When Ag2Au6Ga2Sb [Cm, #8] is calculated with PBEsol+D3(BJ) (remark: doubtful: it includes the strain energy of another functional's geometry), the E_mix (ref. Au8Ga2Sb and Ag8Ga2Sb, both C2/m) is -53.39 meV/atom.

We ran DFT-HSE06 on Ag7AuGa2Sb [Cm, #8] (remark: doubtful) and found that its E_mix (ref. Au8Ga2Sb and Ag8Ga2Sb, both C2/m) is -11.95 meV/atom.